Computed values

HfZrO4 (Pc), Sb on Hf's site, an ordered alloy, in its lowest form at each charge / DD-r2SCAN (remark: not checked against measurements) / trap level E<sub>t</sub> − E<sub>v</sub> (1+/1−): 3.76 eV / linear pressure coefficient of ε(+1/-1) − E<sub>VBM</sub>: 27 meV/GPa / rate of change with pressure of E<sub>C</sub> − E<sub>T</sub> for the (+1/-1) level: -14 meV/GPa
Zr-doped wurtzite Al<sub>0.75</sub>Sc<sub>0.25</sub>N with Zr on 6.25% of cation sites and charge-compensating vacancies on 2.08% of cation sites, (0001) film, in-plane biaxial strain -3%, a single quasi-random Al<sub>32</sub>Sc<sub>12</sub>Zr<sub>3</sub>N<sub>48</sub> configuration / r2SCAN+rVV10 (remark: this method missed its lab check) / electromechanical coupling factor kt²: 10.0 %
Co(0001) (clean surface), tetrakis(dimethylamido)hafnium adsorbed on a full inhibitor layer of acetic acid (bound by AcOH → C2H3O2* + ½ H2; 6.8 per nm²), 1.47 nm² surface unit cell, gas-phase pressure of 10 Pa / transition-state theory on rev-vdW-DF2//r2SCAN+rVV10 (remark: not checked against measurements; with estimated vibrations) / common logarithm of the fraction of sites occupied by the intact molecule at equilibrium at 250 °C, disregarding reactions: -10.7
Al (Fm-3m), open step along [11-2] on the (111) surface, unreconstructed, one layer high, from the vicinal (465) surface with terraces 14.2 Å wide / RPBE on rescaled PBEsol geometries (remark: the same calculation in r2SCAN+rVV10 missed its lab check) / ledge formation energy per edge repeat unit: 379 meV / step formation energy β per unit length: 76.2 meV/Å